DFT results

| Compound | System | Method | Remark | Result |
|---|---|---|---|---|
| bare Mo(110) | reaction MoO2(acac)2 → MoO(acac)2* + O* (MoO2(acac)2 = bis(acetylacetonato)dioxomolybdenum) at a full inhibitor layer of acetic acid (bound by AcOH → C2H3O* + O* + ½ H2; 3.9 per nm²), 1.54 nm² cell | optB88-vdW//r²SCAN+rVV10 | not checked against measurements | saddle-point energy relative to the isolated reactants -2.29 eV; barrier height measured from the adsorbed state 0.46 eV; ΔE$_{TS}$ = E$_{TS}$(with inhibitor) − E$_{TS}$(without inhibitor), best site on each surface 3.37 eV |
| clean (110) facet of W | reaction HfCl4 → HfCl3* + Cl* at a full inhibitor layer of HCOOH (bound by HCOOH → CHO2* + ½ H2; 7.4 per nm²), less one molecule per cell,, 1.48 nm² supercell | optB88-vdW//r²SCAN+rVV10 | not checked against measurements | saddle-point energy relative to the isolated reactants -0.70 eV; barrier height measured from the adsorbed state 1.05 eV; ΔE$_{TS}$ = E$_{TS}$(with inhibitor) − E$_{TS}$(without inhibitor), best site on each surface 1.74 eV; reaction energy to the adsorbed products, relative to the separated reactants -0.77 eV |
| amorphous SiO$_{2}$ surface with an OH density of 4.1 nm⁻² | reaction O-H* + Hf(NMe2)4 → O-Hf(NMe2)3* + HNMe2 (Hf(NMe2)4 = tetrakis(dimethylamido)hafnium) at a full inhibitor layer of dichlorodimethylsilane (bound by SiMe2Cl2 + H* → SiC2H6Cl* + HCl; 2.8 per nm²), less one molecule per cell,, 1.45 nm² supercell | rev-vdW-DF2//r²SCAN+rVV10 | not checked against measurements; from a constrained structure, not a true saddle; one patch of a glass that a learned potential made; the slab has a lower form | saddle-point energy relative to the isolated reactants -0.51 eV; barrier height measured from the adsorbed state 0.20 eV |
| amorphous Si3N4 with 4.3 NH2 and 4.3 NH per nm² | reaction N-H* + Ru(PhEt)(Et-chd) → N-Ru(Et-chd)(PhEt·H)* (Ru(PhEt)(Et-chd) = (1-ethyl-1,4-cyclohexadiene)(ethylbenzene)ruthenium) at a full inhibitor layer of acetic acid (bound by AcOH + NH2* → C2H3O2* + NH3; 4.3 per nm²), 1.16 nm² cell | HSE06-D3(BJ)//r²SCAN+rVV10 | not checked against measurements; its edge-sharing tetrahedra may be unusually reactive; one patch of a glass that a learned potential made; the slab has a lower form | saddle-point energy relative to the isolated reactants 2.61 eV; ΔE$_{TS}$ = E$_{TS}$(with inhibitor) − E$_{TS}$(without inhibitor), best site on each surface 1.64 eV; reaction energy to the adsorbed products, relative to the separated reactants 2.16 eV |